Simulation summary

r2SCAN+U run on Ba3Fe2TiO9 (P6_3mc) finished: number of electrons in occupied 5p states per Ba atom = 5.9, band center ε_5p − E_VBM of occupied Ba states = -10.32 eV, number of electrons in occupied 3d states per Fe atom = 5.6, band center ε_3d − E_VBM of occupied Fe states = -5.63 eV, number of electrons in occupied 3d states per Ti atom = 2.0, band center ε_3d − E_VBM of occupied Ti states = -2.96 eV
DFT (r2SCAN) run on Gd3(BO3)2F3 (C2/c) finished: incompressibility = 137 GPa